Simulation summary

With HSE06, we obtain for CdPd2Pt [Cmmm] a computed band gap of 0.00 eV.
With r2SCAN, we obtain for ZnMgSeTe [R3m] (under biaxial strain of -1.6% in the (0001) plane) a strain normal to the (0001) plane of 1.086 %.